Computed values

| compound | system | method | remark | ⁶⁷Zn Fermi contact coupling constant [MHz] | zinc-67 principal hyperfine parameter A of smallest magnitude [MHz] | principal ⁶⁷Zn HFCC (middle in magnitude) [MHz] | largest-magnitude principal component of the zinc-67 hyperfine interaction [MHz] |
|---|---|---|---|---|---|---|---|
| amorphous InGaZnO4 of low density (5.53 g/cm³) | Zn atom (neighbours O at 1.99, 2.01, 2.01 and 2.05 Å; nearest metal Ga at 2.87 Å; 1.87 Å from the defect) at an O vacancy (charge +1; the missing O was bonded to 1 In, 1 Ga and 1 Zn; nearest metals Ga at 1.7 Å, Zn at 1.9 Å, In at 2.3 Å, Ga at 2.8 Å and Ga at 3.3 Å) | r²SCAN | not checked against measurements; a learned potential made the glass; the isotropic part lacks core polarization; this form is never the stable one in HSE06 | 43.8 | 34.6 | 41.0 | 55.9 |